First-principles data

compound & space group & functional & enthalpy of formation [eV/atom] & lab value \\
\hline
MgZnPBr & Pna21 & HSE06 & -0.82 & - \\
TiW$_2$O$_{13}$P$_2$ & No. 4 & r²SCAN+U & -2.45 & - \\
HfGeO$_3$ & No. 148 & r2SCAN & -2.60 & - \\
Al$_{13}$AgNa$_2$Te$_{20}$ & No. 1 & r2SCAN & -0.60 & - \\
W$_2$Ti$_{21}$O$_{48}$ & No. 25 & r²SCAN+U & -3.13 & - \\
Cu$_6$Ni$_8$Sb$_5$ & No. 82 & r2SCAN & -0.06 & - \\
Au$_3$Cu$_4$Pt$_{13}$Ni$_7$Co & No. 99 & r2SCAN & -0.12 & - \\
GeS$_2$ & No. 72 & r²SCAN+rVV10 & -0.36 & GeS2 (phase not stated): formation enthalpy = -125.4 kJ/mol, or -0.4332 eV/atom (298 K) \\
Nb$_3$BaO$_6$ & No. 155 & r2SCAN & -2.86 & - \\
Sc$_7$O$_3$N$_4$ & No. 160 & r2SCAN & -2.42 & - \\
PtCu$_2$I$_5$ & No. 87 & r2SCAN & -0.16 & - \\
Bi$_2$PbO$_4$ & No. 5 & vdW-DF-cx & -1.18 & - \\
Bi$_2$Ca$_9$Te$_6$ & No. 36 & r²SCAN+rVV10 & -1.63 & - \\
TaTi$_3$O$_3$N & No. 189 & r2SCAN & -2.42 & - \\
BaCd2O3 & Immm & r2SCAN & -1.77 & - \\
TlGeCl$_3$ & No. 19 & r²SCAN+rVV10 & -1.08 & - \\